First-principles data

With HSE06, we obtain for monoclinic VOF₂ (vanadium oxydifluoride) in P2, no. 3 a highest V on-site moment magnitude within atom-centered spheres of 0.74 μB and a highest O on-site moment magnitude within atom-centered spheres of 0.12 μB.